Calculated properties

| Compound | Symmetry | Method | Result |
|---|---|---|---|
| Ga₄Cu₂La₃ | No. 12 | r²SCAN | mean Bader basin volume V_Bader of La 23.6 Å³; mean Bader basin volume V_Bader of Cu 19.2 Å³; mean Bader basin volume V_Bader of Ga 23.7 Å³ |
| BaTb2ZnO5 | Pnma | r²SCAN | O 2p PDOS per atom integrated over occupied states 5.1; oxygen 2p band centre (filled states only, valence band top at zero) -2.06 eV |
| FrKTe5 | Cm | r2SCAN+rVV10 | formation energy -0.6 eV per atom |
| SrCu4P2 | R-3m | r²SCAN | plasma energy 2.87 eV; Fermi velocity vF (rms) 4.56 ×10⁵ m/s; electrical resistivity times electron MFP 29.5 ×10⁻¹⁶ Ω m²; minimum plasma frequency 2.59 eV; maximum plasma frequency 3.00 eV; ρλ along the most favorable axis 26.3 ×10⁻¹⁶ Ω m² |